Simulation summary

Zn8PbGe3Si4P16 (I-4), (100) surface by DFT-r2SCAN → ionization energy 5.35 eV
Ta4CoC2 (P-3m1) by DFT-r2SCAN → net spin moment 0.00 μ_B/atom
BaGeTeO6 (P-6c2) by DD-r²SCANH with spin-orbit coupling → computed band-gap energy 6.59 eV
HfGeS3 (Pnma, orthorhombic), (102) face by r²SCAN+rVV10 → specific surface energy 0.23 J/m2